Computed values

According to HSE06 ΔSCF on r2SCAN+rVV10 geometries, a Hf atom (in C6H17HfN2; bonded to H and 2 N, and to 2 O of the surface) of the adsorbed product of the step O-Hf(NEtMe)3* → O-HfH(NEtMe)2* + MeN=CHMe (earlier: Hf(NEtMe)4 binds at O-H and loses NEtMe as HNEtMe) on (-111)-oriented monoclinic HfO<sub>2</sub> after surface hydroxylation (2.3 × 10¹⁴ terminal and 2.3 × 10¹⁴ bridging OH groups/cm²) (coverage 0.76 per nm²) (remark: its lab check passed, but had no case like this; its calibration, in a metal, may not carry over; the product may have lower forms; less sure for a transition metal in a compound) has a Hf 4f7/2 BE (vs. E<sub>vac</sub> of the adsorbate-free surface, one-point calibration to experiment) of 20.54 eV.